Simulation summary

r²SCAN predicts that Sn$_5$In in Cmmm has an energy of formation of 0.19 eV/atom.
GGA-PBEsol predicts that the point defect $\mathrm{V_{Ca}}$ (q = 0) in La$_2$CaSbN in P4/mmm (30-atom cell, from the pure elements) has a defect formation energy of 0.43 eV.
HSE gives the (010) surface of TaNb2Mo3 in Amm2 (6.4 Å film) a work function of 3.63 eV.
LDA predicts that CaSb$_2$F$_{12}$ in C2 (remark: doubtful) has a hole mass (harmonic mean over directions) of 8.047 m_e.
r²SCAN predicts that the point defect $\mathrm{Zn_{Ge}}$ in α-quartz GeO$_2$ (1 in 9) has a lattice constant a of 5.056 Å, a lattice constant c of 5.624 Å, a mean distance from the doped site to its 4 nearest neighbours of 1.871 Å and a change in volume per atom of 1.125 %.
r²SCAN predicts that the (11-20) face of CoRh$_3$Ru$_3$ in R3m (5.3 Å film) has a density of states within about 0.2 eV of the Fermi level of 1.168 states/eV per atom, a spin polarisation near the Fermi level of -18.25 % and a largest spin moment on one atom of 2.241 μB.
GGA-PBEsol predicts that Co$_5$Fe$_{11}$ in P4/mmm has a density of states within about 0.4 eV of the Fermi level of 0.681 states/eV per atom, a spin polarisation near the Fermi level of -9.92 % and a largest spin moment on one atom of 2.644 μB.
LDA predicts that the point defect $\mathrm{C_{N}}$ (3-fold site) in a sheet of W$_2$N$_3$ (1 in 21) (remark: doubtful) has a work function of 7.22 eV.
r2SCAN+rVV10 gives a neutral Zr vacancy in ZrSnPtS6 in Cm (36-atom cell) a mean outward shift of the defect site's first shell of neighbours of -0.215 Å and a largest shift of a host atom of 1.083 Å.
HSE gives the (110) face of VTiTa$_3$C$_5$ in I4mm (6.6 Å film) a density of states within about 0.2 eV of the Fermi level of 0.209 states/eV per atom.
SevenNet-l3i5 (machine-learned potential) gives PtTlAsO$_6$ in P312 an elastic constant C44 of 37.91 GPa, a Poisson's ratio (Hill average) of 0.322, a longitudinal speed of sound in a polycrystal of 4.665 km/s, a transverse speed of sound in a polycrystal of 2.390 km/s and an elastic Debye temperature of 344.5 K.
HSE12s gives the point defect $\mathrm{Hf_{Zr}}$ in ZnCoZrSc in F-43m (12.5% Hf) a density of states within about 0.4 eV of the Fermi level of 0.500 states/eV per atom, a spin polarisation near the Fermi level of 8.92 %, a net spin moment of the cell of 6.126 μB and a largest spin moment on one atom of 1.985 μB.